ensemble Monte Carlo (on r2SCAN's valleys corrected by HSE06) predicts that chalcopyrite CuGaS2 (I-42d) has a relative decrease in electron velocity between the peak-velocity field and twice that field at 600 K of 31 %, an electron vd,max (600 K) of 1.133 10⁷ cm/s, a field required for 90% of maximum electron velocity at 600 K of 35 kV/cm, a μe along the field (Monte Carlo, 600 K) of 370 cm2/V·s, a threshold field Eth for peak electron velocity at 600 K of 50 kV/cm and an electron ⟨E⟩ at 100 kV/cm, 600 K of 0.588 eV.
ensemble Monte Carlo (on r2SCAN's valleys corrected by HSE06) gives InAlP2 (P-4m2) a relative decrease in electron velocity between the peak-velocity field and twice that field at 600 K of 14 %, an electron vd,max (600 K) of 0.844 10⁷ cm/s, a field required for 90% of maximum electron velocity at 600 K of 96 kV/cm, a μe along the field (Monte Carlo, 600 K) of 120 cm2/V·s, an electron ⟨E⟩ at 100 kV/cm, 600 K of 0.160 eV and a transient electron drift velocity averaged over the initial 50 nm at 100 kV/cm and 600 K of 0.78 10⁷ cm/s.